1. chalcopyrite-type ZnGeP2: PBEsol, with HSE06's band energies acoustic phonons' share of the electrons' resistance, to the nearest 5% 10 %, momentum relaxation time of electrons 86 fs, electron mobility from full matrix elements, along the best axis 490 cm²/(V s), size of the Seebeck coefficient with 10¹⁸ electrons per cm³, by that model 420 μV/K, electrons' density-of-states mass on HSE06's bands 1.01 mₑ, electron mobility in the basal plane, where the crystal is tetragonal, trigonal or hexagonal 340 cm²/(V s)
2. monoclinic Bi2 Te3 (#12): r²SCAN+rVV10 static dielectric constant 62 [observed: Bi2 Te3 (R-3m): static permittivity = 75 (along c)]
3. monoclinic Bi6 O16 P2 Ti1 (#5), wavelength: 589: HSE06 with independent particles, at 589 nm refractive index at 589 nm, if that lies below the direct gap, on HSE06's bands 2.16, birefringence at 589 nm, if that lies below the direct gap, on HSE06's bands 0.063
4. monoclinic In1 S6 Sc3 (#15): r²SCAN+rVV10 calculated band gap 1.6 eV